Calculated properties

According to DFT (r2SCAN), HgB$_{2}$GeO$_{6}$ (space group R$\bar{3}$, no. 148) (-2.25% equibiaxial strain in (11$\bar{2}$0)) has a m$_{h}$* (harmonic average over directions) of 1.737 m0, an elastic strain energy of 9.672 meV/atom and an average in-plane normal stress (+ tensile, − compressive) of -6.732 GPa.
At the GLLB-SC level, Xe (space group Im$\bar{3}$m, no. 229) (remark: doubtful) shows a m$_{h}$* (harmonic average over directions) of 2.292 m0.